Within r2SCAN meta-GGA, AuNiSe2 (P63/mmc, no. 194) is found to have a real part ε1 of the complex permittivity for 633 nm light of 8.5 and an imaginary part of the relative permittivity at 633 nm of 9.1.
Au5Cu2Pd2 (P-1, no. 2) was studied in r2SCAN meta-GGA, where its real part ε1 of the complex permittivity for 633 nm light equals -8.6 and its imaginary part of the relative permittivity at 633 nm equals 14.
Within r2SCAN meta-GGA, Pt7CaSr2Si2 (R-3m, no. 166) is found to have a real part ε1 of the complex permittivity for 633 nm light of -8.0 and an imaginary part of the relative permittivity at 633 nm of 11.
IrRu2W (Cmcm, no. 63) was studied in r2SCAN meta-GGA, where its real part ε1 of the complex permittivity for 633 nm light equals 18 and its imaginary part of the relative permittivity at 633 nm equals 36.
Within r2SCAN meta-GGA, Sn6NiSr2 (P-3m1, no. 164) is found to have a real part ε1 of the complex permittivity for 633 nm light of -7.0 and an imaginary part of the relative permittivity at 633 nm of 21.
CuNi4La2Ge3 (P-4m2, no. 115) was studied in r2SCAN meta-GGA, where its real part ε1 of the complex permittivity for 633 nm light equals -3.4 and its imaginary part of the relative permittivity at 633 nm equals 18.
Within r2SCAN meta-GGA, AlFe2CrC (P4/mmm, no. 123) is found to have a real part ε1 of the complex permittivity for 633 nm light of 1.3 and an imaginary part of the relative permittivity at 633 nm of 18.
RhRuFeGe (F-43m, no. 216) was studied in r2SCAN meta-GGA, where its real part ε1 of the complex permittivity for 633 nm light equals 14 and its imaginary part of the relative permittivity at 633 nm equals 28.
Within r2SCAN meta-GGA, Ga4PtRu3 (Pmmm, no. 47) is found to have a real part ε1 of the complex permittivity for 633 nm light of 6.2 and an imaginary part of the relative permittivity at 633 nm of 13.
Within r2SCAN+rVV10, Au2AgGeSe4 (I222, no. 23) is found to have a real part ε1 of the complex permittivity for 633 nm light of 9.4 and an imaginary part of the relative permittivity at 633 nm of 2.0.
Within r2SCAN meta-GGA, Ga4ZnNi2 (R-3m, no. 166) is found to have a real part ε1 of the complex permittivity for 633 nm light of -7.0 and an imaginary part of the relative permittivity at 633 nm of 16.
Within r2SCAN meta-GGA, BaMgGa2Al2 (P-3m1) is found to have a real part ε1 of the complex permittivity for 633 nm light of -5.8 and an imaginary part of the relative permittivity at 633 nm of 20.
Ca2Ni2Ge (C2/c) was studied in r2SCAN meta-GGA, where its real part ε1 of the complex permittivity for 633 nm light equals -2.6 and its imaginary part of the relative permittivity at 633 nm equals 15.
Rh3H8 (Pm-3m, no. 221) was studied in r2SCAN meta-GGA, where its real part ε1 of the complex permittivity for 633 nm light equals -5.7 and its imaginary part of the relative permittivity at 633 nm equals 11.
Within r2SCAN meta-GGA, PdTiP (P-62m, no. 189) is found to have a real part ε1 of the complex permittivity for 633 nm light of 11 and an imaginary part of the relative permittivity at 633 nm of 24.
Within r2SCAN meta-GGA, Sn4Hf5 (P63/mcm, no. 193) is found to have a real part ε1 of the complex permittivity for 633 nm light of 4.5 and an imaginary part of the relative permittivity at 633 nm of 21.